{"formula": "Hf₃CuBe₅", "sg": "P-62m", "xc": "r2SCAN meta-GGA", "mean atomic volume [Å3/atom]": 13}
{"formula": "CuTcO₄(01-12) surface", "sg": "P3₁21", "xc": "r²SCAN+U+rVV10", "surface energy σ [J/m2]": 0.3}
{"formula": "TiMnAl", "sg": "Cmcm", "xc": "r2SCAN meta-GGA", "G [GPa]": 78, "Young's modulus of elasticity [GPa]": 180}
{"formula": "Tc₅CoGe₂", "sg": "Amm2", "xc": "r2SCAN meta-GGA", "mean atomic volume [Å3/atom]": 14}
{"formula": "MoRe₂B", "sg": "Cmcm", "xc": "r2SCAN meta-GGA", "bulk modulus [GPa]": 361}
{"formula": "β-gallium monosulfide", "sg": "P6₃/mmc", "xc": "G₀W₀@r²SCAN (with r²SCAN's spin-orbit coupling added)", "calculated direct bandgap Eg,dir (G0W0 with SOC) [eV]": 2.95, "calculated G₀W₀+SOC gap difference Eg(direct) − Eg(fundamental) [eV]": 0.24}
{"formula": "Ba₂Fe₂SiO₇", "sg": "P2₁", "xc": "r²SCAN+U", "highest magnetic moment on any atom [μB]": 3.75, "net magnetization [T]": 0.00, "FM stabilisation energy against the most favourable competing order [meV per magnetic atom]": -132}
{"formula": "MgNiPt₅Au₃", "sg": "Pmm2", "xc": "r2SCAN meta-GGA", "E_form [eV per atom]": -0.2}